First-principles data

| crystal | space group | system | functional | result |
|---|---|---|---|---|
| tetragonal YNi$_{2}$Sb$_{2}$ | #129 | - | r2SCAN | cell parameter a 4.380 Å; unit-cell edge length c 10.00 Å; volumetric mass density 7.787 g cm⁻³; average distance from each atom to its closest neighbor 2.635 Å; min. internuclear distance 2.457 Å |
| triclinic BiTaO$_{4}$ | #2 | Rh-for-Ta substitution (site 1 of 2), 1 out of 4 | PBEsol | cell parameter a 5.511 Å; cell parameter along the b axis 7.629 Å; unit-cell edge length c 7.687 Å; mean dopant-site bond length (CN = 6) 1.954 Å; lattice volume change on a per-atom basis -2.164 % |
| TiTaSn4 | I4/mcm | Mo substituting for Ti, 1 in 4 | r2SCAN | cell parameter a 6.898 Å; unit-cell edge length c 11.28 Å; mean dopant-site bond length (CN = 10) 2.940 Å; lattice volume change on a per-atom basis -0.864 % |
| VB3 | C2/m | - | r2SCAN | cell parameter a 7.587 Å; cell parameter along the b axis 2.941 Å; unit-cell edge length c 5.891 Å |